compound & system & theory & remark & quadrupole coupling C_Q of ¹⁷O [MHz] \\
\hline
amorphous InGaZnO$_{4}$ & O atom (bonded to 2 In and 2 Ga; 3.80 Å from the defect) at interstitial H (charge -1; as H on metal; nearest metals Ga at 1.9 Å, In at 1.9 Å, Ga at 3.2 Å, Ga at 3.2 Å and Ga at 3.4 Å) & LAK on r²SCAN geometries & such values missed their lab check; a learned potential made the glass; usually not the lowest form at this charge; includes a lasting rearrangement of the glass & 2.53 \\